Calculated properties

## Sn$_4$Ge$_3$ (space group P1)
r2SCAN results
density of states within about 0.4 eV of the Fermi level: 0.084 states/eV per atom

## La6GeTe5 (space group C2/m), Br substituting for Te (site 3 of 3), 1 in 15
MGGAC results
density of states within about 0.4 eV of the Fermi level: 0.537 states/eV per atom

## Ba3CuIn (space group C2/m), neutral Ba vacancy (4-fold site), 30-atom cell
r2SCAN results
remark: doubtful: a reported test of magnetic order or of stability may not show what is said of it
density of states within about 0.4 eV of the Fermi level: 0.913 states/eV per atom

## Ca2MgRuO6 (space group C2/m)
r2SCAN results
density of states within about 0.4 eV of the Fermi level: 0.288 states/eV per atom
spin polarisation near the Fermi level: 98.48 %
largest spin moment on one atom: 1.225 μB

## TaCuGaAl (space group Pmmm), neutral Ga on the Cu site, periodic cell with 32 atoms
HISS results
density of states within about 0.4 eV of the Fermi level: 0.183 states/eV per atom

## monoclinic Al<sub>8</sub>Fe<sub>4</sub>U (space group C2/m, monoclinic), Cd substituting for Al (12-fold site), substitution level 1/16
LDA results
density of states within about 0.4 eV of the Fermi level: 1.091 states/eV per atom
spin polarisation near the Fermi level: 21.39 %
net spin moment of the cell: 12.27 μB
largest spin moment on one atom: 1.306 μB

## HfFe$_5$ (space group F-43m), Sc atom occupying a Hf lattice site, 1 out of 4
HSE06 results
density of states within about 0.4 eV of the Fermi level: 0.190 states/eV per atom
spin polarisation near the Fermi level: 15.48 %
net spin moment of the cell: 47.97 μB
largest spin moment on one atom: 3.094 μB

## YPd$_6$Al (space group P4/mmm), neutral interstitial H, periodic cell with 32 atoms
N12 results
density of states within about 0.4 eV of the Fermi level: 0.582 states/eV per atom

## Ca$_8$BiSb$_5$ (space group I-4), Al atom occupying a Sb lattice site (site 1 of 2), 1 out of 10
SCAN results
density of states within about 0.4 eV of the Fermi level: 0.330 states/eV per atom

## MgZr$_3$N (space group Cmcm), Mo atom occupying a Zr lattice site (15-fold site), 1 out of 18
r2SCAN results
density of states within about 0.4 eV of the Fermi level: 0.599 states/eV per atom

## Zr$_4$Ti$_2$NbN$_7$ (space group R-3m), Sc atom occupying a Zr lattice site (site 2 of 2), dopant: Sc, 8.33%
PBEsol results
density of states within about 0.4 eV of the Fermi level: 0.361 states/eV per atom

## SrAg$_3$Al$_2$ (space group P6/mmm), La atom occupying a Sr lattice site, dopant: La, 25%
SCAN results
density of states within about 0.4 eV of the Fermi level: 0.470 states/eV per atom